Relaxed structures from a DFT study of these cases:
- Fe on Ga's site with added H near the interface of Si3N4 on the polar faces of GaN
- Fe on Ga's site near the interface of Si3N4 on the polar faces of GaN

They can include metastable forms and reference structures, such as a clean host or a free molecule. Learned potentials proposed many of the starting structures, and made any amorphous part.

A periodic cell (FeGa74H22N146Si50, charge -2, net moment 2 μB), relaxed in r2SCAN:
293
Lattice="11.4786 0 0 -0.4415 11.4701 0 -0.2932 -0.2245 23.9293" pbc="T T T"
H 7.254 10.303 0.011
N 10.17 1.225 0.425
N 0.042 6.631 0.525
N 9.186 4.404 0.672
N 1.696 0.432 0.822
N 6.996 1.964 0.773
N 3.841 2.715 0.829
N 0.766 3.567 0.825
N 6.139 4.976 0.757
N 3.068 5.773 0.838
N 2.177 8.855 0.816
N 10.547 9.634 0.769
N 4.309 11.09 0.771
N 8.31 7.355 0.913
N 5.273 8.074 0.876
N 7.424 10.403 0.999
Ga 0.407 1.676 1.35
Ga 8.741 2.493 1.257
Ga 10.143 7.839 1.344
Ga 9.242 10.973 1.316
Ga 6.539 0.276 1.448
Ga 5.7 3.166 1.41
Ga 10.951 4.875 1.419
Ga 4.758 6.259 1.413
Ga 1.794 7.025 1.352
Ga 0.849 10.183 1.377
Ga 3.38 0.901 1.451
Ga 2.587 4.089 1.461
Ga 7.855 5.561 1.458
Ga 3.928 9.336 1.481
Ga 7.005 8.613 1.551
N 0.362 1.745 3.319
N 8.8 2.507 3.266
N 10.973 4.831 3.334
N 1.703 7.085 3.329
N 10.116 7.849 3.299
N 0.83 10.125 3.346
N 9.229 10.939 3.287
N 6.543 0.2 3.394
N 3.49 0.952 3.391
N 5.664 3.261 3.364
N 2.577 4.004 3.399
N 7.882 5.551 3.372
N 4.822 6.315 3.376
N 7.01 8.614 3.448
N 3.928 9.365 3.394
Ga 1.694 0.462 3.967
Ga 10.098 1.238 3.99
Ga 7.024 1.996 3.973
Ga 3.911 2.738 4.027
Ga 0.807 3.51 4
Ga 9.217 4.268 3.99
Ga 6.113 5.031 4.022
Ga 3.031 5.807 3.986
Ga -0.043 6.603 4.009
Ga 8.361 7.338 4.014
Ga 2.141 8.855 3.996
Ga 10.54 9.649 3.972
Ga 7.468 10.427 4.009
Ga 5.243 8.083 4.055
Ga 4.356 11.158 4.054
N 1.711 0.485 5.926
N 10.107 1.226 5.945
N 7.019 1.986 5.939
N 9.224 4.278 5.939
N 3.032 5.807 5.947
N -0.05 6.584 5.947
N 8.351 7.347 5.943
N 2.164 8.865 5.934
N 10.556 9.655 5.924
N 7.465 10.41 5.949
N 3.917 2.753 5.974
N 0.818 3.514 5.955
N 6.126 5.036 5.961
N 5.242 8.093 5.985
N 4.356 11.162 5.996
Ga 0.852 10.165 6.535
Ga 6.58 0.202 6.612
Ga 3.463 0.976 6.619
Ga 0.386 1.731 6.623
Ga 8.781 2.49 6.598
Ga 5.69 3.247 6.597
Ga 2.584 4.026 6.602
Ga 10.989 4.798 6.599
Ga 7.897 5.562 6.573
Ga 4.794 6.302 6.603
Ga 1.717 7.091 6.589
Ga 10.115 7.886 6.609
Ga 7.022 8.625 6.584
Ga 3.915 9.369 6.609
Ga 9.232 10.908 6.637
N 8.771 2.504 8.549
N 5.68 3.243 8.549
N 7.872 5.561 8.508
N 1.72 7.099 8.535
N 10.087 7.854 8.509
N 6.999 8.621 8.525
N 1.082 10.231 8.466
N 9.175 10.931 8.541
N 6.545 0.195 8.573
N 3.478 0.999 8.576
N 0.397 1.726 8.602
N 2.58 4.024 8.563
N 11.002 4.793 8.552
N 4.787 6.29 8.552
N 3.935 9.355 8.551
H 0.158 9.94 8.845
Ga 9.208 4.306 9.129
Ga -0.073 6.635 9.138
Ga 8.347 7.355 9.137
Ga 5.258 8.081 9.145
Ga 10.089 1.181 9.196
Ga 7.008 1.976 9.187
Ga 3.915 2.771 9.216
Ga 0.828 3.518 9.24
Ga 6.133 5.021 9.158
Ga 3.008 5.806 9.198
Ga 2.193 8.845 9.226
Ga 7.472 10.394 9.198
Ga 4.33 11.149 9.171
Ga 1.745 0.496 9.29
Fe 10.128 9.486 9.707
N 10.054 1.254 11.147
N 9.187 4.344 11.062
N 6.122 4.984 11.112
N 2.993 5.813 11.149
N -0.07 6.642 11.069
N 8.301 7.342 11.065
N 5.237 8.053 11.087
N 4.268 11.102 11.119
N 6.986 1.963 11.166
N 3.893 2.771 11.182
N 0.82 3.533 11.244
N 2.14 8.848 11.186
N 7.418 10.404 11.187
N 1.737 0.453 11.286
Ga 10.95 4.877 11.645
N 10.559 9.819 11.597
Ga 6.472 0.154 11.717
Ga 8.77 2.568 11.696
Ga 7.848 5.608 11.73
Ga 4.787 6.258 11.701
Ga 10.066 7.922 11.728
Ga 6.995 8.592 11.711
Ga 3.506 0.983 11.849
Ga 5.668 3.226 11.777
Ga 1.657 7.066 11.813
Ga 3.926 9.289 11.754
Ga 0.339 1.715 11.851
Ga 2.589 4.063 11.918
Ga 9.111 11.029 11.933
Ga 0.924 10.126 12.035
H 0.198 1.538 13.395
N 6.079 -0.044 13.547
H 3.92 1.185 13.485
N 8.928 2.942 13.561
N 10.784 5.183 13.591
N 4.991 6.101 13.604
N 9.975 7.774 13.642
N 6.975 8.268 13.608
N 8.051 5.75 13.657
N 1.391 7.128 13.748
N 2.939 4.262 13.802
N 4.056 8.669 13.757
N 5.569 3.15 13.856
N 8.989 0.008 13.974
H -0.025 4.513 13.995
N 1.603 9.819 13.986
H 6.538 3.382 14.098
Si 9.137 4.559 14.086
H 4.26 9.61 14.129
Si 8.386 7.394 14.153
Si 5.487 7.602 14.196
Si 4.549 4.641 14.345
Si -0.23 6.82 14.263
H 0.432 2.648 14.448
Si 5.499 1.302 14.519
Si 2.383 8.328 14.488
H 9.291 10.969 14.499
Si 6.922 11.183 14.632
Si 8.787 1.713 14.726
N 0.543 3.376 15.163
N 7.191 1.377 15.269
Si 2.166 3.888 15.265
Si 0.894 10.585 15.26
N 1.503 0.795 15.508
N 10.665 10.625 15.679
N 3.358 2.716 15.847
N 9.196 4.317 15.757
N 4.619 0.42 15.911
N 10.068 1.824 15.92
N 5.685 7.632 15.913
N 8.458 7.845 15.865
N 6.569 10.163 15.933
N -0.392 6.774 16.02
N 4.701 4.815 16.082
Si 10.602 3.444 16.175
N 2.796 8.025 16.183
Si -0.125 0.791 16.27
Si 3.003 1.155 16.285
H 9.046 5.114 16.361
N 1.947 5.236 16.4
Si 7.028 8.577 16.438
Si 9.8 7.573 16.895
Si 4.369 7.911 16.907
N 1.286 10.024 16.91
Si 5.251 10.848 16.918
H 6.392 2.02 17.029
Si 4.532 3.322 16.97
Si 3.445 5.376 17.198
Si 0.495 5.738 17.151
Si -0.369 10.189 17.3
N 4.243 9.556 17.545
N 11.068 4.195 17.614
Si 2.505 9.152 17.605
N 5.688 2.337 17.705
H 6.81 6.035 17.834
N 2.574 1.34 17.931
N 10.301 8.904 17.941
N -0.156 0.307 17.997
N 9.396 6.425 18.091
N 4.062 6.677 18.102
N 6.851 0.106 18.169
N 3.496 3.985 18.193
N 7.082 8.754 18.153
H 2.018 0.606 18.342
H 8.743 2.128 18.625
N 0.605 6.732 18.588
Si 7.924 5.981 18.793
Si 2.666 2.72 18.932
Si 7.368 10.347 18.876
Si 10.057 3.874 19.049
Si 5.914 1.263 19.14
N 9.632 2.194 19.116
N 8.35 4.414 19.329
N 2.104 8.835 19.338
Si 10.358 0.676 19.414
Si 10.566 6.501 19.373
N 8.975 10.661 19.5
Si 10.107 9.286 19.643
Si 6.501 8.114 19.718
Si 4.276 6.262 19.823
N 4.973 -0.072 19.943
Si 1.605 7.253 19.94
N 1.29 3.018 19.955
N 3.804 2.292 20.12
N 10.923 4.965 20.072
N 5.427 4.889 20.157
N 7.497 6.849 20.245
N 2.566 5.845 20.269
N 9.898 7.761 20.316
N 4.894 7.909 20.272
N 6.636 9.744 20.313
N 6.395 2.463 20.356
Si 7.114 4.024 20.433
N 2.14 0.307 20.505
Si 1.119 4.641 20.61
N -0.03 9.88 20.595
Si 1.716 10.053 20.582
Si 4.893 3.358 20.749
Si 3.773 0.731 20.792
Si 4.779 9.73 20.799
Si 1.127 1.589 21.047
N 10.989 0.927 21.117
H -0.389 10.698 21.105
Si 8.695 7.362 21.47
H 0.168 8.222 21.514
N 0.707 7.356 21.55
N 3.138 9.87 21.67
Si 7.259 10.092 21.912
N 8.362 0.28 22.136
N 7.365 4.29 22.164
N 0.773 4.821 22.313
N 8.203 8.741 22.306
N 4.519 3.629 22.405
N 9.547 6.018 22.352
N 5.528 10.143 22.394
H 7.57 0.815 22.514
N 4.079 0.933 22.464
Si 9.812 1.244 22.503
N 1.677 2.296 22.524
N 10.124 3.026 22.505
H 5.5 6.104 22.55
Si -0.16 6.232 22.649
Si 8.971 4.386 22.833
Si 5.791 4.711 22.944
Si 3.429 2.4 23.043
Si 0.379 3.344 23.038
Si 4.053 10.824 22.959
H 1.942 8.631 23.723
H 10.186 9.399 23.677
H 7.96 7.279 23.832
H 5.017 7.899 23.786

A periodic cell (FeGa74H22N146Si50, charge +1, net moment 5 μB), relaxed in r2SCAN:
293
Lattice="11.4786 0 0 -0.4415 11.4701 0 -0.2932 -0.2245 23.9293" pbc="T T T"
H 7.237 10.314 0.023
N 10.159 1.23 0.447
N 0.03 6.625 0.546
N 9.181 4.399 0.685
N 1.684 0.43 0.847
N 6.991 1.964 0.803
N 3.836 2.711 0.842
N 0.761 3.561 0.837
N 6.127 4.978 0.763
N 2.166 8.856 0.825
N 10.535 9.632 0.782
N 4.3 11.092 0.786
N 3.057 5.771 0.864
N 8.299 7.351 0.926
N 5.258 8.077 0.888
N 7.415 10.406 1.013
Ga 8.737 2.494 1.246
Ga 1.786 7.028 1.349
Ga 10.131 7.835 1.336
Ga 9.23 10.972 1.309
Ga 6.524 0.272 1.448
Ga 0.4 1.677 1.356
Ga 5.688 3.169 1.404
Ga 10.947 4.867 1.408
Ga 7.841 5.552 1.448
Ga 4.751 6.26 1.405
Ga 0.839 10.179 1.377
Ga 3.371 0.9 1.454
Ga 2.58 4.081 1.461
Ga 6.991 8.616 1.544
Ga 3.914 9.338 1.487
N 0.354 1.734 3.34
N 8.795 2.496 3.272
N 10.965 4.817 3.33
N 1.7 7.089 3.341
N 10.102 7.836 3.309
N 9.218 10.932 3.298
N 6.531 0.192 3.405
N 3.47 0.943 3.409
N 5.649 3.253 3.369
N 2.567 3.998 3.408
N 7.868 5.534 3.37
N 4.815 6.314 3.38
N 3.906 9.363 3.411
N 0.811 10.118 3.36
N 6.993 8.613 3.452
Ga 1.679 0.445 3.982
Ga 10.09 1.231 3.987
Ga 7.01 1.992 3.954
Ga 3.897 2.729 4.024
Ga 0.803 3.501 3.991
Ga 9.208 4.259 3.971
Ga 6.095 5.021 4.01
Ga 3.026 5.802 3.971
Ga -0.039 6.582 3.973
Ga 8.329 7.321 3.976
Ga 5.223 8.08 4.049
Ga 2.12 8.86 4.012
Ga 10.528 9.642 3.956
Ga 7.454 10.423 3.999
Ga 4.342 11.155 4.053
N 7.007 1.982 5.933
N 9.214 4.266 5.931
N 3.023 5.802 5.943
N -0.04 6.546 5.926
N 8.313 7.319 5.923
N 10.523 9.615 5.938
N 1.682 0.446 5.966
N 10.096 1.211 5.962
N 3.896 2.737 5.978
N 0.81 3.5 5.955
N 6.104 5.022 5.956
N 5.222 8.094 5.989
N 2.127 8.876 5.969
N 7.459 10.407 5.962
N 4.345 11.158 6.002
Ga 10.097 7.796 6.433
Ga 7.869 5.531 6.548
Ga 6.562 0.205 6.599
Ga 3.445 0.961 6.617
Ga 0.382 1.726 6.623
Ga 8.761 2.483 6.58
Ga 5.668 3.235 6.587
Ga 2.577 4.022 6.594
Ga 10.98 4.771 6.579
Ga 4.783 6.296 6.593
Ga 1.723 7.085 6.577
Ga 6.997 8.62 6.564
Ga 3.894 9.372 6.609
Ga 0.803 10.142 6.614
Ga 9.221 10.903 6.598
H 9.784 8.831 8.261
N 10.016 7.845 8.45
N 8.763 2.496 8.538
N 5.663 3.233 8.541
N 10.983 4.83 8.537
N 7.858 5.541 8.49
N 4.785 6.296 8.544
N 1.718 7.117 8.526
N 6.996 8.633 8.517
N 6.562 0.194 8.566
N 3.457 0.977 8.576
N 0.39 1.742 8.604
N 2.573 4.032 8.557
N 3.896 9.368 8.552
N 0.832 10.165 8.603
N 9.246 10.877 8.588
Ga 9.201 4.304 9.13
Ga -0.02 6.619 9.137
Ga 8.247 7.306 9.135
Ga 5.226 8.089 9.143
Ga 10.088 1.248 9.209
Ga 6.992 1.983 9.194
Ga 3.897 2.764 9.22
Ga 0.831 3.537 9.245
Ga 6.108 5.007 9.16
Ga 3.014 5.81 9.2
Ga 2.155 8.875 9.243
Ga 7.446 10.398 9.214
Ga 4.328 11.15 9.183
Ga 1.735 0.485 9.299
Fe 10.659 9.905 9.522
N -0.069 6.675 11.043
N 8.348 7.393 11.034
N 10.061 1.255 11.146
N 9.197 4.359 11.05
N 6.139 4.999 11.109
N 2.998 5.822 11.143
N 5.249 8.059 11.077
N 4.281 11.108 11.117
N 6.994 1.975 11.159
N 3.896 2.777 11.173
N 0.823 3.551 11.238
N 2.148 8.858 11.195
N 7.44 10.409 11.177
N 1.724 0.449 11.277
N 10.574 9.808 11.456
Ga 6.476 0.172 11.727
Ga 8.771 2.584 11.705
Ga 10.956 4.892 11.654
Ga 7.866 5.632 11.729
Ga 4.794 6.265 11.712
Ga 6.996 8.601 11.718
Ga 5.668 3.231 11.786
Ga 1.677 7.074 11.825
Ga 10.086 7.917 11.751
Ga 3.943 9.298 11.767
Ga 3.5 0.987 11.874
Ga 0.352 1.733 11.863
Ga 2.603 4.07 11.932
Ga 9.102 11.047 11.959
Ga 0.977 10.138 12.093
H 0.211 1.526 13.396
H 3.753 1.128 13.451
N 6.108 0.009 13.556
N 8.949 2.959 13.554
N 10.798 5.212 13.582
N 8.083 5.782 13.637
N 5.013 6.109 13.604
N 9.995 7.823 13.636
N 6.986 8.285 13.597
N 1.401 7.144 13.741
N 4.066 8.688 13.75
N 2.952 4.284 13.801
N 5.581 3.141 13.868
N 9.03 0.001 13.954
H -0.01 4.543 14
N 1.592 9.829 13.986
H 6.552 3.392 14.092
Si 9.155 4.581 14.088
H 4.269 9.622 14.141
Si 8.399 7.424 14.162
Si 5.498 7.613 14.205
Si -0.215 6.844 14.277
Si 4.558 4.655 14.363
H 0.449 2.662 14.458
Si 2.395 8.337 14.498
H 9.329 10.977 14.513
Si 5.599 1.338 14.591
Si 6.958 11.183 14.635
Si 8.835 1.732 14.728
N 0.551 3.41 15.149
N 7.258 1.383 15.291
Si 2.176 3.91 15.272
Si 0.898 10.604 15.275
N 1.518 0.811 15.512
N 10.671 10.645 15.686
N 3.371 2.74 15.846
N 9.209 4.333 15.751
N 4.657 0.458 15.908
N 10.101 1.842 15.916
N 5.696 7.65 15.912
N 8.47 7.861 15.863
N 6.589 10.174 15.934
N -0.386 6.792 16.02
N 4.711 4.834 16.091
Si 10.62 3.465 16.18
N 2.807 8.04 16.178
Si -0.103 0.806 16.295
Si 3.021 1.179 16.284
H 9.04 5.115 16.371
N 1.955 5.259 16.399
Si 7.04 8.588 16.453
Si 9.806 7.585 16.908
Si 4.378 7.925 16.912
N 1.288 10.027 16.908
Si 5.271 10.864 16.93
Si 4.54 3.341 16.987
H 6.429 2.065 17.076
Si 3.448 5.393 17.209
Si 0.504 5.752 17.162
Si -0.366 10.196 17.311
N 4.248 9.576 17.537
N 11.078 4.209 17.62
Si 2.512 9.166 17.616
N 5.695 2.359 17.726
H 6.812 6.041 17.841
N 2.593 1.351 17.93
N 10.301 8.914 17.949
N -0.145 0.315 18.012
N 9.398 6.43 18.093
N 4.066 6.695 18.108
N 6.854 0.117 18.179
N 3.495 3.999 18.2
N 7.086 8.765 18.161
H 2.054 0.606 18.346
N 0.606 6.747 18.595
H 8.735 2.138 18.675
Si 7.927 5.986 18.8
Si 2.672 2.728 18.941
Si 7.372 10.358 18.89
N 9.644 2.202 19.126
Si 10.063 3.882 19.059
Si 5.911 1.27 19.159
N 8.356 4.421 19.34
N 2.11 8.845 19.345
Si 10.361 0.681 19.428
Si 10.568 6.507 19.379
N 8.979 10.668 19.511
Si 6.503 8.12 19.728
Si 10.11 9.292 19.655
Si 4.279 6.271 19.834
N 4.978 -0.074 19.958
N 1.299 3.022 19.969
Si 1.607 7.263 19.95
N 3.817 2.293 20.121
N 10.931 4.973 20.082
N 5.429 4.896 20.173
N 2.567 5.854 20.278
N 7.499 6.855 20.253
N 9.899 7.765 20.325
N 4.895 7.918 20.281
N 6.641 9.749 20.326
N 6.402 2.467 20.376
Si 7.116 4.032 20.44
N 2.143 0.314 20.511
Si 1.128 4.648 20.617
N -0.027 9.883 20.608
Si 1.718 10.059 20.593
Si 3.776 0.734 20.8
Si 4.896 3.361 20.76
Si 4.781 9.73 20.812
N 10.989 0.931 21.14
Si 1.131 1.592 21.057
H -0.387 10.696 21.124
Si 8.693 7.367 21.477
H 0.165 8.229 21.529
N 0.705 7.364 21.569
N 3.137 9.871 21.686
Si 7.261 10.089 21.924
N 8.363 0.281 22.15
N 7.362 4.298 22.178
N 0.776 4.824 22.327
N 8.205 8.74 22.331
N 4.514 3.633 22.417
N 9.546 6.021 22.368
N 5.531 10.142 22.415
H 7.56 0.825 22.488
N 4.077 0.935 22.477
Si 9.803 1.255 22.498
N 1.675 2.294 22.541
N 10.12 3.029 22.522
H 5.492 6.12 22.567
Si -0.163 6.232 22.649
Si 8.968 4.39 22.836
Si 5.784 4.72 22.94
Si 3.426 2.401 23.048
Si 0.38 3.346 23.043
Si 4.05 10.824 22.963
H 1.933 8.635 23.732
H 10.169 9.392 23.69
H 7.952 7.282 23.844
H 4.999 7.908 23.797

A periodic cell (FeGa74H22N146Si50, charge -1, net moment 3 μB), relaxed in r2SCAN:
293
Lattice="11.4786 0 0 -0.4415 11.4701 0 -0.2932 -0.2245 23.9293" pbc="T T T"
H 7.225 10.313 0.011
N 10.159 1.224 0.436
N 0.031 6.62 0.536
N 9.18 4.394 0.677
N 1.685 0.424 0.822
N 6.989 1.957 0.785
N 3.837 2.705 0.835
N 0.763 3.557 0.829
N 6.128 4.97 0.76
N 3.059 5.764 0.844
N 2.166 8.85 0.816
N 10.535 9.627 0.768
N 4.3 11.085 0.777
N 8.298 7.345 0.914
N 5.257 8.07 0.877
N 7.412 10.401 0.998
Ga 8.733 2.489 1.253
Ga 10.13 7.832 1.336
Ga 9.228 10.964 1.309
Ga 0.403 1.668 1.355
Ga 5.69 3.16 1.41
Ga 10.947 4.861 1.411
Ga 4.748 6.253 1.41
Ga 1.788 7.02 1.351
Ga 0.839 10.175 1.376
Ga 6.525 0.269 1.452
Ga 3.368 0.893 1.454
Ga 2.583 4.079 1.463
Ga 7.842 5.548 1.452
Ga 6.991 8.61 1.539
Ga 3.914 9.332 1.487
N 0.354 1.731 3.323
N 8.792 2.492 3.262
N 10.963 4.813 3.323
N 1.698 7.079 3.327
N 10.101 7.832 3.292
N 0.812 10.113 3.343
N 9.216 10.929 3.28
N 6.528 0.19 3.398
N 3.471 0.938 3.398
N 5.65 3.247 3.366
N 2.57 3.994 3.401
N 7.868 5.529 3.364
N 4.813 6.308 3.375
N 6.992 8.607 3.438
N 3.908 9.358 3.401
Ga 1.678 0.44 3.988
Ga 10.091 1.225 3.992
Ga 7.011 1.985 3.97
Ga 3.896 2.721 4.033
Ga 0.803 3.496 3.995
Ga 9.208 4.254 3.98
Ga 6.096 5.018 4.018
Ga 3.023 5.798 3.984
Ga -0.045 6.583 3.985
Ga 8.333 7.321 3.985
Ga 2.12 8.852 4.011
Ga 10.526 9.638 3.964
Ga 7.454 10.418 4.004
Ga 5.225 8.078 4.055
Ga 4.339 11.15 4.063
N 1.682 0.449 5.944
N 10.096 1.211 5.942
N 7.008 1.976 5.934
N 0.813 3.5 5.944
N 9.214 4.261 5.927
N 3.022 5.797 5.943
N -0.051 6.552 5.917
N 8.311 7.319 5.91
N 2.131 8.862 5.948
N 10.519 9.622 5.913
N 7.45 10.402 5.944
N 3.897 2.729 5.98
N 6.105 5.018 5.954
N 5.221 8.09 5.985
N 4.337 11.154 6.004
Ga 10.088 7.831 6.491
Ga 6.562 0.193 6.612
Ga 3.43 0.952 6.641
Ga 0.379 1.72 6.628
Ga 8.771 2.473 6.598
Ga 5.67 3.229 6.597
Ga 2.576 4.016 6.604
Ga 10.982 4.774 6.586
Ga 7.876 5.535 6.555
Ga 4.783 6.295 6.6
Ga 1.709 7.082 6.586
Ga 7.003 8.619 6.571
Ga 3.884 9.364 6.622
Ga 0.8 10.136 6.62
Ga 9.219 10.893 6.639
N 10.034 7.661 8.399
N 8.765 2.501 8.544
N 5.666 3.228 8.546
N 10.999 4.777 8.538
N 7.857 5.535 8.49
N 4.791 6.293 8.546
N 1.719 7.091 8.528
N 7 8.625 8.513
N 0.905 10.169 8.525
N 9.201 10.932 8.545
N 6.544 0.186 8.57
N 3.44 0.979 8.597
N 0.397 1.752 8.591
N 2.586 4.028 8.562
N 3.899 9.352 8.559
H 10.214 8.615 8.763
Ga 9.207 4.295 9.125
Ga -0.034 6.576 9.138
Ga 8.281 7.315 9.117
Ga 5.239 8.093 9.141
Ga 10.101 1.196 9.204
Ga 7.004 1.971 9.188
Ga 3.9 2.754 9.221
Ga 0.838 3.515 9.241
Ga 6.118 5.006 9.155
Ga 3.017 5.812 9.198
Ga 2.11 8.878 9.229
Ga 7.496 10.401 9.187
Ga 4.314 11.144 9.176
Ga 1.684 0.438 9.318
Fe 10.817 10.157 9.691
N 8.367 7.408 11.028
N 9.203 4.368 11.052
N 6.155 5.015 11.105
N 3.009 5.829 11.147
N -0.058 6.669 11.054
N 5.26 8.068 11.081
N 4.293 11.115 11.122
N 10.064 1.283 11.157
N 6.999 1.978 11.161
N 3.919 2.797 11.184
N 0.834 3.555 11.242
N 2.149 8.87 11.201
N 7.458 10.415 11.167
N 1.773 0.485 11.352
Ga 10.964 4.898 11.649
N 10.578 9.841 11.619
Ga 6.501 0.161 11.71
Ga 8.778 2.592 11.699
Ga 7.887 5.654 11.713
Ga 4.805 6.273 11.703
Ga 10.116 7.976 11.729
Ga 7.018 8.614 11.705
Ga 5.694 3.252 11.782
Ga 1.677 7.087 11.815
Ga 3.941 9.3 11.752
Ga 3.542 1.009 11.857
Ga 0.354 1.739 11.87
Ga 2.604 4.079 11.923
Ga 9.126 11.055 11.953
Ga 0.96 10.155 12.099
H 0.175 1.573 13.41
N 6.106 -0.044 13.538
H 3.982 1.216 13.501
N 8.932 2.961 13.562
N 10.8 5.198 13.588
N 8.076 5.777 13.635
N 5.007 6.112 13.602
N 9.998 7.794 13.638
N 6.992 8.28 13.596
N 1.407 7.14 13.747
N 2.952 4.274 13.803
N 4.072 8.68 13.755
N 5.589 3.169 13.851
N 9.007 0.02 13.974
H -0.012 4.526 13.996
N 1.623 9.83 14.011
H 6.555 3.4 14.104
Si 9.149 4.579 14.082
Si 8.407 7.416 14.149
H 4.276 9.62 14.129
Si 5.504 7.614 14.194
Si 4.564 4.651 14.347
Si -0.214 6.834 14.267
Si 5.504 1.303 14.503
H 0.439 2.66 14.452
Si 2.402 8.334 14.496
H 9.309 10.986 14.504
Si 6.938 11.192 14.635
Si 8.794 1.73 14.727
N 0.551 3.391 15.164
N 7.2 1.386 15.265
Si 2.176 3.897 15.268
Si 0.904 10.594 15.28
N 1.509 0.805 15.516
N 10.673 10.633 15.692
N 3.367 2.722 15.847
N 9.206 4.338 15.752
N 4.629 0.423 15.904
N 10.075 1.837 15.923
N 5.698 7.641 15.911
N 8.472 7.857 15.862
N 6.583 10.171 15.935
N -0.38 6.784 16.023
N 4.71 4.821 16.085
Si 10.609 3.457 16.175
N 2.808 8.03 16.187
Si -0.12 0.801 16.28
Si 3.013 1.162 16.286
H 9.056 5.13 16.363
N 1.956 5.244 16.404
Si 7.04 8.585 16.441
Si 9.81 7.581 16.898
Si 4.382 7.916 16.91
N 1.294 10.031 16.926
Si 5.26 10.854 16.916
H 6.397 2.021 17.032
Si 4.54 3.326 16.973
Si 3.455 5.381 17.202
Si 0.504 5.744 17.156
Si -0.363 10.196 17.313
N 4.254 9.561 17.549
N 11.072 4.201 17.618
Si 2.516 9.156 17.613
N 5.692 2.337 17.709
H 6.812 6.038 17.836
N 2.587 1.343 17.934
N 10.307 8.908 17.95
N -0.153 0.315 18.01
N 9.399 6.43 18.091
N 4.073 6.681 18.107
N 6.858 0.109 18.174
N 3.503 3.988 18.197
N 7.09 8.756 18.156
H 2.034 0.606 18.343
H 8.748 2.129 18.638
N 0.608 6.735 18.596
Si 7.928 5.984 18.792
Si 2.67 2.723 18.935
Si 7.372 10.349 18.881
Si 5.92 1.263 19.143
N 9.635 2.197 19.132
Si 10.06 3.876 19.053
N 8.353 4.417 19.334
N 2.112 8.834 19.347
Si 10.358 0.677 19.424
Si 10.568 6.502 19.374
N 8.978 10.66 19.512
Si 6.503 8.115 19.72
Si 10.111 9.286 19.651
Si 4.279 6.265 19.827
Si 1.608 7.254 19.949
N 4.977 -0.072 19.95
N 1.292 3.017 19.961
N 3.802 2.295 20.129
N 10.925 4.967 20.079
N 5.429 4.891 20.168
N 7.499 6.85 20.248
N 2.568 5.846 20.276
N 9.902 7.759 20.323
N 4.897 7.911 20.278
N 6.638 9.744 20.318
N 6.396 2.464 20.361
Si 7.114 4.028 20.433
N 2.143 0.306 20.51
Si 1.122 4.641 20.612
N -0.027 9.877 20.606
Si 1.719 10.051 20.589
Si 3.776 0.733 20.794
Si 4.894 3.357 20.754
Si 4.782 9.729 20.803
N 10.989 0.925 21.137
Si 1.13 1.587 21.052
H -0.385 10.694 21.118
Si 8.694 7.36 21.471
H 0.168 8.222 21.527
N 0.707 7.356 21.568
N 3.14 9.866 21.68
Si 7.261 10.086 21.916
N 8.362 0.277 22.145
N 7.363 4.289 22.171
N 0.773 4.818 22.32
N 8.205 8.737 22.317
N 4.517 3.627 22.412
N 9.544 6.014 22.361
N 5.531 10.14 22.404
H 7.565 0.811 22.512
N 4.079 0.93 22.471
Si 9.803 1.249 22.502
N 1.677 2.292 22.532
N 10.122 3.024 22.514
H 5.499 6.108 22.561
Si -0.164 6.226 22.65
Si 8.968 4.383 22.834
Si 5.786 4.71 22.942
Si 3.429 2.396 23.045
Si 0.382 3.341 23.04
Si 4.052 10.82 22.96
H 1.935 8.627 23.723
H 10.169 9.388 23.676
H 7.95 7.269 23.832
H 4.994 7.896 23.787
